- a-InGaZnO4 at a low density of 5.53 g/cm³, In atom (bonded to 5 O; 3.61 Å from the defect) at an O vacancy (charge +2; the missing O was bonded to 1 In and 2 Ga; nearest metals In at 2.1 Å, Ga at 2.6 Å, Ga at 2.6 Å, In at 3.3 Å and Zn at 3.4 Å): HSE06 on r2SCAN geometries (remark: such values missed their lab check, which had only other elements; a learned potential made the glass; the sign means little, as η is near 1) C_Q(¹¹⁵In) 178 MHz